Computed values

When Ca3AlSi3 [C2/m] is calculated with r²SCAN, the E_form is -0.51 eV per atom.

We ran r²SCAN on Ti₃ScN₄ [#65] and found that its E_form is -1.99 eV per atom.

When MnHfGe [#189] is calculated with r²SCAN, the E_form is -0.63 eV per atom.

When In₂Ca₆O [#225] is calculated with r²SCAN, the E_form is -1.01 eV per atom.

We ran r²SCAN on TlLu4N3 [P63/mmc] and found that its E_form is -1.64 eV per atom.

We ran r²SCAN on Al₆La₄O₁₅ [#15] and found that its E_form is -3.44 eV per atom.

When InHfCu₂ [#225] is calculated with r²SCAN, the E_form is -0.21 eV per atom.

We ran r2SCAN+rVV10 on α-CsSO2F [Pnma] and found that its E_form is -1.97 eV per atom.